First-principles data

Task: estimate the r²SCAN+rVV10//rev-vdW-DF2 result for the reaction CHCHO* → HCO* + CH* on Rh(100) (remark: the same calculation in rev-vdW-DF2 missed its lab check).
Answer: E$_{TS}$ − E$_{IS}$, with the adsorbed reactant as initial state 1.20 eV

Task: estimate the r²SCAN+rVV10//rev-vdW-DF2 result for the reaction Ir(C2H4)2(acac)* → Ir(C2H4)2* + acac* on Ir(111) precovered with 5.0 C2H5 per nm² (1.61 nm² cell, acac: acetylacetonate) (remark: the same calculation in rev-vdW-DF2 missed its lab check on clean surfaces' barriers; the barrier may be too high, as the path starts above the reactants' lowest state; DFT didn't follow the whole path).
Answer: E$_{TS}$ − E$_{IS}$, with the adsorbed reactant as initial state 2.55 eV and transition-state energy relative to the gas-phase reactant 1.65 eV